Formula & System & Theory & Remark & Result \\
\hline
amorphous Ga-Zn-O with Ga:Zn = 1:5 & O atom (bonded to 4 Zn; 3.15 Å from the defect) at an O vacancy (charge +2; the missing O was bonded to 5 Zn; nearest metals Zn at 2.3 Å, Zn at 2.3 Å, Zn at 2.4 Å, Zn at 2.6 Å and Zn at 2.7 Å) & r2SCAN & such values missed their lab check; a learned potential made the glass; includes a lasting rearrangement of the glass & quadrupole coupling C_Q of ¹⁷O -2.80 MHz; field-gradient asymmetry η 0.52 \\
amorphous-phase In$_2$O$_3$ & O atom (of a hydroxyl; neighbours In at 2.10 Å (which has 5 O), In at 2.27 Å (6 O); H at 0.981 Å; 0.98 Å from the defect) at interstitial H (charge +1; as a hydroxyl; nearest metals In at 2.6 Å, In at 2.6 Å, In at 2.6 Å, In at 2.7 Å and In at 2.8 Å) & r2SCAN & such values missed their lab check; a learned potential made the glass & quadrupole coupling C_Q of ¹⁷O -5.41 MHz; field-gradient asymmetry η 0.47 \\
amorphous Ga-Zn-O with Ga:Zn = 1:1 & O atom (bonded to 1 Ga and 2 Zn at 1.79 to 1.95 Å), defect-free, quenched sample 3 & r2SCAN with semicore states & such values missed their lab check; a learned potential made the glass & quadrupole coupling C_Q of ¹⁷O 4.17 MHz \\
amorphous In-Ga-O with In:Ga = 1:5 & O atom (bonded to 1 In and 2 Ga; 3.74 Å from the defect) at an O vacancy holding two H (charge 0; as two H on metals; the missing O was bonded to 1 In and 2 Ga; nearest metals Ga at 1.6 Å, Ga at 2.1 Å, In at 2.4 Å, Ga at 3.2 Å and Ga at 3.6 Å) & r2SCAN & such values missed their lab check; a learned potential made the glass & quadrupole coupling C_Q of ¹⁷O 5.74 MHz; field-gradient asymmetry η 0.20 \\